First-principles data

Be₂Ni₃Si₂ in #160 / DFT-r2SCAN / mean Bader effective charge QB of Ni -1.20 e / mean Bader effective charge QB of Be 1.58 e / mean Bader effective charge QB of Si 0.23 e
TiZnAs₂O₆ in #6 / DFT-r2SCAN / mean Bader effective charge QB of Zn 1.39 e / mean Bader effective charge QB of Ti 2.33 e / mean Bader effective charge QB of As 1.81 e / mean Bader effective charge QB of O -1.22 e
La5Au4Zn in P4/mmm / DFT-r2SCAN / mean Bader effective charge QB of La 1.42 e / mean Bader effective charge QB of Au -1.50 e / mean Bader effective charge QB of Zn -1.11 e
ZnNaK₂H₅ in #140 / DFT-r2SCAN / mean Bader effective charge QB of K 0.78 e / mean Bader effective charge QB of Na 0.88 e / mean Bader effective charge QB of Zn 0.57 e / mean Bader effective charge QB of H -0.60 e
RuNb₆Ta in #139 / DFT-r2SCAN / mean Bader effective charge QB of Ta 0.02 e / mean Bader effective charge QB of Nb 0.23 e / mean Bader effective charge QB of Ru -1.40 e
Rh₂Ba₃O₉ in #167 / DFT-r2SCAN / mean Bader effective charge QB of Ba 1.64 e / mean Bader effective charge QB of Rh 1.88 e / mean Bader effective charge QB of O -0.97 e
NiCu14Au in Amm2 / DFT-r2SCAN / mean Bader effective charge QB of Ni 0.00 e / mean Bader effective charge QB of Cu 0.04 e / mean Bader effective charge QB of Au -0.59 e
TlNaO₂ in #166 / DFT-r2SCAN / mean Bader effective charge QB of Na 0.87 e / mean Bader effective charge QB of Tl 1.51 e / mean Bader effective charge QB of O -1.19 e
Ti4Ta2Au3C3 in C2/c / DFT-r2SCAN / mean Bader effective charge QB of Ti 1.59 e / mean Bader effective charge QB of Ta 1.58 e / mean Bader effective charge QB of Au -1.13 e / mean Bader effective charge QB of C -2.05 e
Zn₄Zr in #74 / DFT-r2SCAN / mean Bader effective charge QB of Zr 1.36 e / mean Bader effective charge QB of Zn -0.34 e
Cu₂Ni₄La₃ in #12 / DFT-r2SCAN / mean Bader effective charge QB of La 1.43 e / mean Bader effective charge QB of Ni -0.76 e / mean Bader effective charge QB of Cu -0.62 e
Pt₂MgLa₂ in #127 / DFT-r2SCAN / mean Bader effective charge QB of La 1.45 e / mean Bader effective charge QB of Mg 0.92 e / mean Bader effective charge QB of Pt -1.91 e
Mn₉Al₂Si₈O₃₂H₈ in #2 / r²SCAN+U / mean Bader effective charge QB of Mn 1.56 e / mean Bader effective charge QB of Al 2.60 e / mean Bader effective charge QB of H 0.61 e / mean Bader effective charge QB of Si 3.33 e / mean Bader effective charge QB of O -1.59 e
Pd₆Mn₂V in #69 / DFT-r2SCAN / mean Bader effective charge QB of V 1.12 e / mean Bader effective charge QB of Mn 0.79 e / mean Bader effective charge QB of Pd -0.45 e
TaFe2B2 in P21/m / DFT-r2SCAN / mean Bader effective charge QB of Ta 1.51 e / mean Bader effective charge QB of Fe 0.03 e / mean Bader effective charge QB of B -0.79 e
Sc₂YLi₃Te₆ in #12 / r²SCAN+rVV10 / mean Bader effective charge QB of Li 0.90 e / mean Bader effective charge QB of Y 1.85 e / mean Bader effective charge QB of Sc 1.71 e / mean Bader effective charge QB of Te -1.33 e
Zn₉ZrSc₂ in #166 / DFT-r2SCAN / mean Bader effective charge QB of Sc 1.47 e / mean Bader effective charge QB of Zr 1.32 e / mean Bader effective charge QB of Zn -0.47 e
PdAs2O6 in Pmna / DFT-r2SCAN / mean Bader effective charge QB of Pd 1.01 e / mean Bader effective charge QB of As 2.79 e / mean Bader effective charge QB of O -1.10 e
V₃SBr₇ in #8 / r²SCAN+U+rVV10 / mean Bader effective charge QB of V 1.60 e / mean Bader effective charge QB of S -0.92 e / mean Bader effective charge QB of Br -0.56 e
Rb3Ge2I7 in I4/mmm / r²SCAN+rVV10 / mean Bader effective charge QB of Rb 0.86 e / mean Bader effective charge QB of Ge 0.74 e / mean Bader effective charge QB of I -0.58 e
ZnSi₆₄ in #215 / DFT-r2SCAN / mean Bader effective charge QB of Zn 0.18 e / mean Bader effective charge QB of Si 0.00 e
InSc₄SbN₂ in #187 / DFT-r2SCAN / mean Bader effective charge QB of Sc 1.59 e / mean Bader effective charge QB of In -1.17 e / mean Bader effective charge QB of Sb -1.08 e / mean Bader effective charge QB of N -2.04 e
AlGa₄In in #12 / DFT-r2SCAN / mean Bader effective charge QB of In 0.24 e / mean Bader effective charge QB of Ga -0.31 e / mean Bader effective charge QB of Al 1.01 e
AgY₃Na₂Se₆ in #12 / r²SCAN+rVV10 / mean Bader effective charge QB of Na 0.86 e / mean Bader effective charge QB of Ag 0.44 e / mean Bader effective charge QB of Y 1.97 e / mean Bader effective charge QB of Se -1.34 e